Computed values

Within r2SCAN molecular dynamics, one impact of a neutral 25 eV O atom on amorphous SiO2 with 1.4 free OH per nm² (incident along the normal, on a line that passes 0.34 Å from O 0.6 Å below the top and 1.46 Å from Si 1.2 Å below the top, slab at 0 K, at the moment of the greatest force on the projectile) (remark: the slab is thin for this impact; one trajectory, not a mean; a learned potential made the glass) is found to have a depth z of the projectile (z = 0 at the topmost host atom, z > 0 below) of -0.17 Å.